DFT results

a single N adatom on bare anatase TiO2(101)
functional: transition-state theory on r²SCAN+rVV10
remark: this method missed its lab check on barriers; it may desorb before it hops
hop frequency per pathway in the second easiest direction at 25 °C: 1.9e-31 s⁻¹
hop frequency per pathway in the second easiest direction at 100 °C: 1.3e-22 s⁻¹
hop frequency per pathway in the second easiest direction at 250 °C: 1.8e-12 s⁻¹
hop frequency per pathway in the second easiest direction at 400 °C: 7.3e-07 s⁻¹

a single Ag adatom on bare wurtzite ZnO(10-10)
functional: transition-state theory on PBEsol with r²SCAN+rVV10's prefactor
remark: the same calculation in r2SCAN+rVV10 missed its lab check on barriers
hop frequency per pathway in the second easiest direction at 25 °C: 3e+06 s⁻¹
hop frequency per pathway in the second easiest direction at 100 °C: 4.2e+07 s⁻¹
hop frequency per pathway in the second easiest direction at 250 °C: 8.5e+08 s⁻¹
hop frequency per pathway in the second easiest direction at 400 °C: 4.5e+09 s⁻¹

a single Sn adatom on bare InAs(110)
functional: transition-state theory on PBEsol with r²SCAN+rVV10's prefactor
remark: the same calculation in r2SCAN+rVV10 missed its lab check on barriers; the adatom is metastable, as it's lower once it enters or rearranges the surface
hop frequency per pathway in the second easiest direction at 25 °C: 0.00065 s⁻¹
hop frequency per pathway in the second easiest direction at 100 °C: 0.79 s⁻¹
hop frequency per pathway in the second easiest direction at 250 °C: 2600 s⁻¹
hop frequency per pathway in the second easiest direction at 400 °C: 240000 s⁻¹

lone O adatom on the bare (010) face of NiSi (space group No. 62 in the Pnma setting, b shortest)
functional: transition-state theory on RPBE with r²SCAN+rVV10's prefactor
remark: the same calculation in r2SCAN+rVV10 missed its lab check on barriers; probably depends on the cell's size; the thin slab distorts; the surface is metastable, as it has a lower form
hop frequency per pathway in the second easiest direction at 25 °C: 3.4e-30 s⁻¹
hop frequency per pathway in the second easiest direction at 100 °C: 1.1e-21 s⁻¹
hop frequency per pathway in the second easiest direction at 250 °C: 5.5e-12 s⁻¹
hop frequency per pathway in the second easiest direction at 400 °C: 1.3e-06 s⁻¹

a single Re adatom on bare GaN(10-10)
functional: transition-state theory on HSE06//r²SCAN+rVV10 with r²SCAN+rVV10's prefactor
remark: the same calculation in r2SCAN+rVV10 missed its lab check on barriers; the adatom is metastable, as it's lower once it enters or rearranges the surface; assumes that the spin changes freely along the path
hop frequency per pathway in the second easiest direction at 25 °C: 1.2e-14 s⁻¹
hop frequency per pathway in the second easiest direction at 100 °C: 4.2e-09 s⁻¹
hop frequency per pathway in the second easiest direction at 250 °C: 0.0089 s⁻¹
hop frequency per pathway in the second easiest direction at 400 °C: 29 s⁻¹

isolated Sb atom on 2×1-reconstructed Si(100) with each dimer atom capped by one Cl
functional: transition-state theory on PBEsol with r²SCAN+rVV10's prefactor
remark: the same calculation in r2SCAN+rVV10 missed its lab check on barriers; the adatom is metastable, as it's lower once it enters or rearranges the surface; the prefactor is assumed, and may be tenfold off; only a scale, as the barrier is under 3 kT
hop frequency per pathway in the second easiest direction at 25 °C: 1.4e+11 s⁻¹
hop frequency per pathway in the second easiest direction at 100 °C: 1.9e+11 s⁻¹
hop frequency per pathway in the second easiest direction at 250 °C: 2.6e+11 s⁻¹
hop frequency per pathway in the second easiest direction at 400 °C: 3e+11 s⁻¹

Zr adatom on adsorbate-free, siloxane-terminated α-quartz SiO2(0001), single-adatom limit
functional: transition-state theory on r²SCAN+rVV10
remark: this method missed its lab check on barriers; the search for paths was incomplete; only a scale, as the barrier is under 3 kT
hop frequency per pathway in the second easiest direction at 400 °C: 2.1e+11 s⁻¹

Ni monomer on Ag(110)
functional: transition-state theory on RPBE with r²SCAN+rVV10's prefactor
remark: the same calculation in r2SCAN+rVV10 missed its lab check on barriers; the adatom is metastable, as it's lower once it enters or rearranges the surface
hop frequency per pathway in the second easiest direction at 25 °C: 3.3e-08 s⁻¹
hop frequency per pathway in the second easiest direction at 100 °C: 0.00035 s⁻¹
hop frequency per pathway in the second easiest direction at 250 °C: 13 s⁻¹
hop frequency per pathway in the second easiest direction at 400 °C: 4700 s⁻¹

a single Na adatom on W(100)
functional: transition-state theory on RPBE with r²SCAN+rVV10's prefactor
remark: the same calculation in r2SCAN+rVV10 missed its lab check on barriers
hop frequency per pathway in the second easiest direction at 25 °C: 7.3e+09 s⁻¹
hop frequency per pathway in the second easiest direction at 100 °C: 2.3e+10 s⁻¹
hop frequency per pathway in the second easiest direction at 250 °C: 8.3e+10 s⁻¹

Ti monomer on Mo(211)
functional: transition-state theory on PBEsol with r²SCAN+rVV10's prefactor
remark: the same calculation in r2SCAN+rVV10 missed its lab check on barriers
hop frequency per pathway in the second easiest direction at 25 °C: 1.1e-25 s⁻¹
hop frequency per pathway in the second easiest direction at 100 °C: 4.1e-18 s⁻¹
hop frequency per pathway in the second easiest direction at 250 °C: 1.8e-09 s⁻¹
hop frequency per pathway in the second easiest direction at 400 °C: 0.00011 s⁻¹

a single N adatom on bare RuO2(110)
functional: transition-state theory on rev-vdW-DF2
remark: the same calculation in r2SCAN+rVV10 missed its lab check on barriers; the search for paths was incomplete; the adatom is metastable, as it's lower once it enters or rearranges the surface; a saddle lies slightly off the traced path
hop frequency per pathway in the second easiest direction at 25 °C: 7.7e-10 s⁻¹
hop frequency per pathway in the second easiest direction at 100 °C: 1.8e-05 s⁻¹
hop frequency per pathway in the second easiest direction at 250 °C: 1.8 s⁻¹
hop frequency per pathway in the second easiest direction at 400 °C: 1000 s⁻¹

single W adatom on uncoated AlN(10-10)
functional: transition-state theory on rev-vdW-DF2 with r²SCAN+rVV10's prefactor
remark: the same calculation in r2SCAN+rVV10 missed its lab check on barriers; assumes that the spin changes freely along the path
hop frequency per pathway in the second easiest direction at 25 °C: 1.3e-29 s⁻¹
hop frequency per pathway in the second easiest direction at 100 °C: 4e-21 s⁻¹
hop frequency per pathway in the second easiest direction at 250 °C: 1.9e-11 s⁻¹
hop frequency per pathway in the second easiest direction at 400 °C: 4.4e-06 s⁻¹

single Bi adatom on uncoated NiAl(110)
functional: transition-state theory on r²SCAN+rVV10
remark: this method missed its lab check on barriers
hop frequency per pathway in the second easiest direction at 25 °C: 320 s⁻¹
hop frequency per pathway in the second easiest direction at 100 °C: 27000 s⁻¹
hop frequency per pathway in the second easiest direction at 250 °C: 4.2e+06 s⁻¹
hop frequency per pathway in the second easiest direction at 400 °C: 7e+07 s⁻¹